Calculated properties

With r2SCAN meta-GGA, we obtain for the (100) surface of Ag2Mo3Te3O16 [C2] an ionization energy of 6.78 eV. Calculations on the (100) surface of alpha-ScO(OH) with r2SCAN meta-GGA yield an ionization energy of 7.19 eV. Calculations on the (100) surface of KNbO2(SeO4)·H2O [P2_1/c] with r2SCAN meta-GGA yield an ionization energy of 6.23 eV. With r2SCAN meta-GGA, we obtain for the (010) surface of LiNbN2 [Pnma] an ionization energy of 5.38 eV. Calculations on the (001) surface of AgIn3As2S2 [P-4m2] with r2SCAN+rVV10 yield an ionization energy of 5.92 eV. Calculations on the (100) surface of O'-form P2O5 with r2SCAN+rVV10 yield an ionization energy of 9.92 eV. With r2SCAN+rVV10, we obtain for the (001) surface of MgHg2CdSe4 [I-42m] an ionization energy of 5.92 eV. Calculations on the (100) surface of LiGdMo2O8 [P2/c] with r2SCAN+U yield an ionization energy of 7.51 eV.